## Cr3Co, (001) film, about 8 Å thick ({110} on the underlying cubic axes)
vdW-DF2 results
remark: doubtful
work function: 5.13 eV

## orthorhombic Mo2WGe6 (Immm, #71), (010) surface plane, 16.4 Å film
GGA-PBEsol results
work function: 4.47 eV

## tetragonal Pd3Pt4Ru (I4/mmm, #139), (100) surface plane, 7.7 Å film
r²SCAN results
work function: 5.30 eV

## cubic Rh3Ru (Pm-3m, #221), (111) surface plane, 8.7 Å film
optB88-vdW results
work function: 5.29 eV

## AlNiPt2Co2, (110) slab, about 8 Å thick, with Ti for the outermost Al
GGA-PBEsol results
work function: 4.86 eV

## CaLaS2, (110) film, about 12 Å thick ({100} on the underlying cubic axes), with Pb for the outermost Ca
r²SCAN results
work function: 2.05 eV

## delta-platinum dibismuthide, (010) surface plane, 10.2 Å film
GGA-PBEsol results
work function: 4.18 eV

## rhombohedral SnPd2Ti2 (R-3m, #166), (10-11) surface plane, 11.1 Å film
MS0 results
work function: 3.91 eV

## tetragonal InCu3 (I4/mmm, #139), (100) surface plane, 7.6 Å film
r²SCAN+SOC results
work function: 4.46 eV

## Sn3S4Se2, P(Se) in a sheet, 25% P
SCAN results
remark: doubtful
work function: 6.46 eV

## monoclinic ReTa2S5Se (Cm, #8), freestanding sheet, 2 layers
r²SCAN+D3(BJ) results
remark: doubtful
work function: 6.09 eV

## cubic Rh3W (Pm-3m, #221), (111) surface plane, 11.0 Å film
r²SCAN results
work function: 5.19 eV

## GaRhSe3, Sn(Ga) in a sheet, 1 in 4
EV93 results
work function: 4.59 eV

## tetragonal Al2Zn2Mg (I4/mmm, #139), (100) surface plane, 7.7 Å film
GGA-PBEsol results
remark: doubtful
work function: 4.17 eV

## tetragonal IrTiSr (P4/nmm, #129), (100) surface plane, 6.4 Å film
DFT-LDA results
work function: 2.51 eV

## Heusler SnNi2U, (110) surface plane, 9.0 Å film
r²SCAN results
remark: doubtful
work function: 3.49 eV